Computed values

hydroxylated m-HfO2(-111) surface with terminal OH, bridging OH and H2O coverages of 2.3, 2.3 and 2.3 nm⁻², C atom (in C2H5Zn; bonded to 2 H, C and Zn) of the adsorbed product of the step O-H* + ZnEt2 → O-ZnEt* + C2H6, areal coverage of 0.76 per square nanometer by PBEsol ΔSCF on r²SCAN+rVV10 geometries (remark: its lab check passed, but had no case like this; the product may have lower forms) → C 1s core-level binding energy (CLBE, from the surface's pre-adsorption vacuum level, aligned to one measured peak) 288.66 eV